Computed values

- a-InGaZnO₄ (low density, 4.75 g/cc), O atom (neighbours Ga at 1.86 Å (which has 4 O), Zn at 1.95 Å (4 O), In at 2.09 Å (3 O); 3.37 Å from the defect) at an O vacancy holding one H (charge 0; as H on metal; the missing O was bonded to 2 In and 1 Ga; nearest metals Ga at 1.6 Å, In at 2.3 Å, In at 3.2 Å, Ga at 3.3 Å and In at 3.6 Å): LAK on r2SCAN geometries (remark: not checked against measurements; a learned potential made the glass; this form is never the stable one in HSE06) oxygen-17 isotropic hyperfine coupling (HFC) -107 MHz, smallest-magnitude ¹⁷O A-tensor principal component -95.0 MHz, principal ¹⁷O hyperfine coupling constant of intermediate magnitude -95.0 MHz, largest-magnitude principal component of the oxygen-17 hyperfine interaction -130 MHz